First-principles data

Q: What does r2SCAN give for Ca7Zn8Os(CO3)16 (R-3)?
A: The shear modulus is 44 GPa and the modulus of elasticity is 116 GPa.